According to r2SCAN+D3(BJ), CaYAu2Sn2 (P-3m1) has an electronic DOS in a window of about ±0.2 eV centered on the Fermi energy of 0.431 states/eV per atom.
At the HSE06 hybrid DFT level, Sc5Pt4Ga (P4/mmm) (remark: doubtful) shows an electronic DOS in a window of about ±0.2 eV centered on the Fermi energy of 0.345 states/eV per atom.
At the r2SCAN meta-GGA level, CaAg2 (P6/mmm) shows an electronic DOS in a window of about ±0.2 eV centered on the Fermi energy of 0.351 states/eV per atom, an avg. Fermi velocity v_F of 8.592 10⁵ m/s, an arithmetic mean of the Voigt and Reuss shear moduli of 17.15 GPa, an E_VRH of 45.96 GPa, an elastic tensor component C11 of 95.99 GPa and an elastic tensor component C12 of 66.00 GPa.
According to r2SCAN meta-GGA, Ni3Au4 (I4/mmm) (+2.4% uniaxial strain along [100], other dimensions held) has an electronic DOS in a window of about ±0.2 eV centered on the Fermi energy of 0.786 states/eV per atom, a near-E_F spin polarization of -53.46 % and a highest spin moment of any atom of 0.675 μB.